Simulation summary

Ga7PAs5Sb (#8), neutral arsenic vacancy (site 2 of 5), vs. pure elements, 42 atoms/cell / r²SCAN+D3(BJ)-ATM (remark: doubtful) / E_f: 3.82 eV